DFT results

Ta2O5 in Pmmn, -0.5% biaxial strain in the (010) plane by MACE-MPA-0+D3(BJ) (machine-learned potential) (remark: doubtful) -> elastic strain energy 1.022 meV per atom, ⟨σ_∥⟩ (tension positive) -2.358 GPa
alpha-beryllium oxide, under uniaxial strain of +2% in the [11-20] direction by Tersoff (force field) -> elastic strain energy 4.008 meV per atom, σ (uniaxial, tension positive) 8.624 GPa
Ni3Fe in R-3m, +2% uniaxial strain along [11-20], other dimensions held by EAM (force field) -> elastic strain energy 3.862 meV per atom, σ (uniaxial, tension positive) 5.442 GPa
NbW3S8 (niobium tungsten sulfide) in P-6m2, #187, +1.2% (0001) biaxial strain by GFN1-xTB (tight binding) -> elastic strain energy 3.308 meV per atom, ⟨σ_∥⟩ (tension positive) 2.459 GPa
K6ZnS4 in P63mc, -1.5% uniaxial strain along [11-20] by PBEsol -> elastic strain energy 0.733 meV per atom, σ (uniaxial, tension positive) -0.525 GPa
Si3C in R3m, #160, under uniaxial strain of -3% in the [0001] direction by PBE (remark: doubtful) -> elastic strain energy 10.95 meV per atom
cubic perovskite strontium cobaltite, +2% (111) biaxial strain by SevenNet-l3i5 (machine-learned potential) -> elastic strain energy 5.808 meV per atom, ⟨σ_∥⟩ (tension positive) 3.989 GPa
alpha-potassium bifluoride in I4/mcm, #140, under uniaxial strain of +1.5% in the [100] direction by MACE-MPA-0 (machine-learned potential) -> elastic strain energy 0.421 meV per atom, σ (uniaxial, tension positive) 0.620 GPa
Li2TaSbO6 in R3, +1.5% shear strain between [0001] and [11-20] by PBEsol -> elastic strain energy 0.928 meV per atom, shearing stress (τ) 1.863 GPa
ZnAg2C4N4S4 in C2/c, #15, +1.5% axial strain along [100] at fixed cross-section by PET-OMat-S (machine-learned potential) -> elastic strain energy 0.439 meV per atom, σ (uniaxial, tension positive) 0.405 GPa
BN (boron nitride), nanosheet, biaxially strained in plane by +2% by non-SCC DFTB+LJ (tight binding) -> elastic strain energy 23.97 meV per atom, average in-plane stress σ_2D (+ tensile, − compressive) 6.554 N/m
ordered K0.5Rb0.5Au in Fm-3m, #225, -0.8% (001) biaxial strain by PBE -> elastic strain energy 0.422 meV per atom, ⟨σ_∥⟩ (tension positive) -0.202 GPa
InGaO3 in R32, -2.25% biaxial strain in the (10-10) plane by PBE -> elastic strain energy 10.33 meV per atom, ⟨σ_∥⟩ (tension positive) -6.191 GPa
ordered W0.5Mo0.5Si2 in P2, #3, +3% (001) biaxial strain by PET-OMat-S (machine-learned potential) -> elastic strain energy 23.16 meV per atom, ⟨σ_∥⟩ (tension positive) 8.463 GPa
Na4H3F in Pm-3m, #221, under uniaxial strain of -1% in the [110] direction by PBEsol -> elastic strain energy 0.256 meV per atom, σ (uniaxial, tension positive) -0.557 GPa
GeSi2 in P-3m1, #164, +1.2% (0001) biaxial strain by Tersoff (force field) -> elastic strain energy 3.778 meV per atom, ⟨σ_∥⟩ (tension positive) 2.378 GPa
ordered Zr0.8Ti0.2N in R-3m, #166, -0.5% (0001) biaxial strain by PET-OMat-S (machine-learned potential) -> elastic strain energy 0.742 meV per atom, ⟨σ_∥⟩ (tension positive) -2.054 GPa
CdScInO4 in R3m, +1.5% uniaxial strain along [0001] by SevenNet-0 (machine-learned potential) -> elastic strain energy 1.533 meV per atom, σ (uniaxial, tension positive) 2.307 GPa
wurtzite zinc sulfide in P63mc, #186, -2% (0001) biaxial strain by PET-MAD-S 1.6 (machine-learned potential) -> elastic strain energy 7.581 meV per atom, ⟨σ_∥⟩ (tension positive) -3.188 GPa
Zn3K2P2Br2 in Ima2, #46, under +3% shear between [001] and [100] by PET-MAD-S 1.6 (machine-learned potential) (remark: doubtful) -> elastic strain energy -2.089 meV per atom, shearing stress (τ) -0.162 GPa
MoSeTe, nanosheet, biaxially strained in plane by -2.4% by LDA -> elastic strain energy 17.24 meV per atom, average in-plane stress σ_2D (+ tensile, − compressive) -3.540 N/m
MgTlH3 in Pm-3m, +1% biaxial strain in the (110) plane by PET-OMAD-S (machine-learned potential) -> elastic strain energy 0.579 meV per atom, ⟨σ_∥⟩ (tension positive) 0.734 GPa
ZrHfGe2O8 in P2, #3, +1% (100) biaxial strain by r2SCAN -> elastic strain energy 1.541 meV per atom, ⟨σ_∥⟩ (tension positive) 2.227 GPa
In2GaN3 (indium gallium nitride) in P3m1, #156, -3% (0001) biaxial strain by PET-OMat-S (machine-learned potential) -> elastic strain energy 22.72 meV per atom, ⟨σ_∥⟩ (tension positive) -8.720 GPa